{"formula": "Co at the Σ7 (321)[-111] symmetric tilt grain boundary in fcc Ir", "case": "most stable site, one solute atom per 0.83 nm²", "xc": "DFT-r2SCAN", "d_min(Co-Ir) at the Co solute [Å]": 2.69, "Bader charge of the Co solute [e]": 0.62, "Hirshfeld magnetic moment of the Co solute [μB]": 2.00, "V_Voronoi of the Co solute [Å^3]": 14.1}